Formula; Case; Theory; Remark; out-of-plane IR intensity per cell [km/mol]
hydroxylated (101) face of α-cristobalite SiO2 with 4.9 OH nm⁻² present as single silanols; "band of the Si-O stretch of O bonded to Mo and Si (mixed with the Mo-O stretch of O bonded to Mo and Si; one mode per cell) at the reacting site after the step O-MoOCl3* + H2S → O-MoOCl2(SH)* + HCl (earlier: MoOCl4 binds at O-H and loses Cl as HCl), cell area 1.6 nm²"; r2SCAN+rVV10; "not checked against measurements; the product may have lower forms"; 450